When Zr2N (No. 136) (uniaxial strain ε = +3.6% along [001]) is calculated with DFT (r2SCAN), the strain averaged over the two transverse directions is -0.809 %.
We ran DFT-PBEsol on FeB2 (No. 191) (uniaxial strain ε = +2.4% along [0001]) and found that its strain averaged over the two transverse directions is -0.639 %.